DFT results

formula  functional  remark  result
HF with O=C(O)C(F)(F)C(F)(F)F, 222 °C, 20000 Pa  B3LYP-D3(BJ) saddle energies with OrbMol vibrations in Eyring rates  the pressure is the additive's, beside 1,000 Pa of HF  additive-assisted fraction of nitride ER 0.99; log10 of the nitride etching rate in nm min⁻¹ -0.84; log₁₀(selectivity for nitride) 5.46
HF assisted by trifluoroacetic acid at T = 160 °C and P = 3000 Pa  B3LYP-D3(BJ) saddle energies with OrbMol vibrations in Eyring rates  the pressure is the additive's, beside 1,000 Pa of HF  additive-assisted fraction of nitride ER 0.99; log10 of the nitride etching rate in nm min⁻¹ -0.88; log₁₀(selectivity for nitride) 7.03
HF + O=C(O)C(Cl)(Cl)Cl (210 °C, 500 Pa)  B3LYP-D3(BJ) saddle energies with OrbMol vibrations in Eyring rates  the pressure is the additive's, beside 1,000 Pa of HF  additive-assisted fraction of nitride ER 0.74; log₁₀(selectivity for nitride) 4.08